Computed values

α-cristobalite SiO2(101) surface with 4.9 F atoms per nm², C atom (bonded to 2 H, N and C; C-N 1.49 Å, C-C 1.52 Å) of intact adsorbed Hf(NEtMe)4, coverage 0.61 × 10¹⁴ cm⁻² by HSE06 ΔSCF on r2SCAN+rVV10 geometries (remark: not checked against measurements) => ΔBE(C 1s) vs. gas-phase TEMAHf (reference C bonded to 2 H, N and C) 1.09 eV
4H-SiC, Ga-Ga pair (Ga_Si–Ga_Si), lowest-energy structure taken separately for each charge by DFT-HSE06 (remark: the pair may not be bound; not checked against measurements) => relaxation volume for q = -2, EF at the VBM 9.5 Å3, relaxation volume of the defect with charge -2, electron chemical potential at the CBM 8.7 Å3, change in formation energy per unit tensile biaxial strain in the (001) plane for charge state -2 with the Fermi level at the valence band maximum -183 meV/%, strain derivative of the defect formation energy for uniaxial stress along [100] (tensile strain positive), charge state -2, EF at the VBM, minimum over defect orientations -74 meV/%, formation energy change per unit tensile strain under [100] uniaxial stress, highest value over orientations, q = -2, EF at the valence band maximum -68 meV/%
the reaction SiFI3* → SiFI2* + I* on Mo/Si-terminated tetragonal MoSi2(110) by harmonic transition-state theory on r2SCAN+rVV10//rev-vdW-DF2 (remark: the same calculation in rev-vdW-DF2 missed its lab check on barriers; it probably has a faster way to split) => log10 of the rate constant of the forward reaction in s⁻¹ at 200 °C 9.3, log10 of the rate constant of the forward reaction in s⁻¹ at 300 °C 9.9, log10 of the rate constant of the forward reaction in s⁻¹ at 400 °C 10.3, log10 of the reverse rate constant in s⁻¹ at 300 °C, per site at unit coverages 3.3, log10 of the reaction probability per incident gas molecule at 300 °C 0.0
O dangling bond (one Si neighbour) near the interface of SiO2 on Si-matched strained Si0.5Ge0.5(001), 5.3 Å into the amorphous SiO2 from interface 1, total charge 0, reaction: O-H + H′2 → O-H′ + HH′ by HISS (remark: one path at one site in one model; the same calculation in HSE06 missed its lab check) => transition-state energy relative to the isolated neutral passivated site and gas-phase H2 3.14 eV